Computed values

Crystal & Symmetry & Case & Functional & Remark & Result \\
\hline
orthorhombic ZrInSb2(010) surface & Amm2, #38 & 5.9 Å film & DFT-HSE06 & doubtful: it includes the strain energy of another functional's geometry & surface energy γ 1.03 J/m^2 \\
rhombohedral NiAgCu2 & R3m, #160 & - & EAM (force field) & - & K0 118 GPa \\
AuCu3-type YSn3 & Pm-3m & (111) surface, 8.0 Å film & DFT (LDA) & - & calculated energy gap 0.00 eV \\
Tl2ReCl2Br4 & C2/m & (001) surface, 11.8 Å film & optB88-vdW & not the ground state & EA 4.99 eV \\
FeGe2 & I4/mcm & (100) surface, 11.6 Å film & DFT-r2SCAN & - & surface energy γ 1.30 J/m^2 \\
monoclinic calcium orthosilicate (Ca2SiO4) & C2/c, #15 & (001)-oriented surface, 14.9 Å film & MVS & - & EA 1.77 eV \\
monoclinic CdGePAs(010) surface & Cc, #9 & 4.1 Å film & DFT-r2SCAN & - & calculated smallest direct gap 1.290 eV \\
Ge7SSe2Te4 & Cm & neutral Ge-on-Se antisite (3-fold site), 42-atom cell, from the pure elements & SevenNet-l3i5 (machine-learned potential) & - & formation enthalpy 1.18 eV \\
tetragonal FeCo5Zn2 & I4/mmm, #139 & - & DFT-PBEsol & - & C13 180.7 GPa; C33 215.6 GPa; C44 141.6 GPa; maximum spin magnetic moment on a single atom 2.627 μ_B; νH 0.339; longitudinal wave speed cL in a polycrystal 5.653 km s⁻¹ \\
hexagonal CsCoF3 & P63/mmc, #194 & - & PBEsol+DMFT & - & largest screened d-shell local moment in the paramagnetic phase 2.926 μ_B; largest equal-time local magnetic moment of any d shell 2.938 μ_B \\
cubic tribarium silicate (Ba3SiO5) & P-43m, #215 & antimony dopant on a silicon site, 1 in 4 & DFT-r2SCAN & - & substitution energy 7.04 eV \\
tetragonal Cs4RhO4(100) surface & I4/m, #87 & 17.2 Å film & DFT-HSE06 & not the ground state & magnetic moment 0.33 μB per atom \\